Computed values

In2SbAs (space group P4/nmm), 2 + 2 superlattice | MACE-MPA-0 (machine-learned potential) | shear modulus (Hill average) 16.83 GPa | Young's modulus (Hill average) 45.54 GPa | Poisson's ratio (Hill average) 0.353